Calculated properties

We ran DFT-r2SCAN on the (010) surface of CaPb2Te3 (Immm) (16.0 Å film) and found that its surface energy σ is 0.26 J m-2.

We ran DFT-r2SCAN on a neutral Ag-on-Cu antisite in AgCuAsO4 (I-4) (28-atom cell, from the pure elements) and found that its E$_{form}$ is 1.37 eV.